First-principles data

crystal, symmetry, case, theory, remark, result
ordered SnS1.25Se0.75, Cm, -, SevenNet-0 (machine-learned potential), without LO-TO splitting, top zone-centre optical mode 270 1/cm
Te, Pm-3m, -1.5% biaxial strain parallel to (110), MS2, doubtful, strain energy per atom 3.836 meV per atom